{"formula": "Au3Ag3In2", "sg": "P3m1", "case": "(11-20) surface, 5.9 Å film", "xc": "WC", "electron work function [eV]": 4.28}